DFT results

| Formula | Symmetry | System | Functional | Remark | Result | expt. |
|---|---|---|---|---|---|---|
| B2 RuTi | Pm-3m | (110) surface, 12.9 Å film | BLYP | - | electron work function 4.10 eV | - |
| SnPbSi6 | R3m | neutral Pb-site vacancy (V_Pb), 32-atom cell, from the pure elements | DFT-PBE | - | formation energy 1.15 eV | - |
| Mg2CdZnSO3 | Pm | - | DFT-PBEsol | doubtful | ε(0) 8.7 | - |
| (110) c-BN surface | - | 3.8 Å film | HSE06@PBE | - | electron affinity (EA) 5.26 eV | BN (cubic, F-43m): electron affinity -0.3 eV |
| Ga5P4Sb | Imm2 | - | PBE0@PBE | - | computed bandgap energy 1.93 eV | - |
| AlGaSb2 | P-4m2 | - | DFT-PBE | - | bulk modulus 48 GPa | - |
| PbCdTe2 | R3m | sheet, 1 layer | PBE+D3(BJ) | doubtful | VBM depth below vacuum 5.31 eV | - |
| Hf2Sn2S3Se5 | Pm | neutral Se-site vacancy (V_Se) (site 4 of 5), 24-atom cell, from the pure elements | DFT-PBE | doubtful: it includes the strain energy of another functional's geometry | formation energy 1.37 eV | - |